At the RPBE//r2SCAN+rVV10 level, the reaction O-Co(iPr-amd)* + HCOOH → O-Co(O2CH)* + HiPr-amd (co-reactant's ligand exchange; following O-H* + Co(iPr-amd)2 → O-Co(iPr-amd)* + HiPr-amd; the grafted Co is bonded to one O and one OH of the surface; iPr-amd = N,N'-diisopropylacetamidinato) on low-cristobalite SiO₂(101) with 4.9 single silanol groups per square nanometre (A = 1.63 nm² per surface cell) (remark: not checked against measurements; the reference surface isn't in its lowest form; the reference surface relaxed to a lower form) shows an adsorption energy before reaction (negative if bound) of -0.20 eV, a reaction energy (from the separated reactants to the separated products) of -0.50 eV, a reaction energy (from the separated reactants to the separated products, at the best site found) of -0.63 eV, a reaction energy (from the separated reactants to the adsorbed products, before desorption) of -0.86 eV and a desorption energy of the gaseous product of 0.36 eV.
According to r2SCAN+rVV10, the reaction SiF4(g) → SiF3* + F* (dissociative adsorption) at two bonded surface atoms (bare Ge and bare Ge) on otherwise H-covered Ge(110) (1.36 nm² cell) (remark: not checked against measurements) has an adsorption energy before reaction (negative if bound) of -0.24 eV and a reaction energy (from the separated reactants to the product) of -0.57 eV.
At the r2SCAN+rVV10 level, the reaction NH2(g) + H* → NH3(g) (abstraction by a radical) at a surface C atom on H-covered 4H-SiC(000-1) (0.98 nm² cell) (remark: not checked against measurements) shows an adsorption energy before reaction (negative if bound) of -0.16 eV, a reaction energy (from the separated reactants to the separated products) of -0.41 eV, a reaction energy (from the separated reactants to the adsorbed products, before desorption) of -0.62 eV and a desorption energy of the gaseous product of 0.22 eV.
At the HSE06-D3(BJ)//r2SCAN+rVV10 with a ωB97M-V cluster correction level, the etch step (*N)2(*NH)Si(OCH3) + HF(g) → (*N)2SiF(OCH3)···*NH2 (HF adding across the Si-N back bond (to *NH)) on (0001) surface of β-Si₃N₄ terminated by NH₂ (6.0 nm⁻²) and NH (6.0 nm⁻²) (simulation cell of 1.50 nm²) (remark: not checked against measurements) shows an adsorption energy before reaction (negative if bound) of -0.78 eV.
According to rev-vdW-DF2//r2SCAN+rVV10, the reaction SnCl2(g) + H* → SnHCl2* (insertion in a surface bond) at a surface Si atom on H-covered Si(111) (1.15 nm² cell) (remark: not checked against measurements) has an adsorption energy before reaction (negative if bound) of -0.47 eV and a reaction energy (from the separated reactants to the product) of -0.28 eV.
According to rev-vdW-DF2//r2SCAN+rVV10, the ligand transfer F* + TaCl5 → Cl* + TaFCl4, which hands Cl to a top Al atom (originally bonded to 3 O and 3 F) on fluorinated α-Al₂O₃(0001) with 15.3 F/nm² (surface area of 1.37 nm² per cell) (remark: not checked against measurements) has an adsorption energy before reaction (negative if bound) of -0.28 eV and a reaction energy (from the separated reactants to the separated products, in the surface's lowest form found) of 0.83 eV.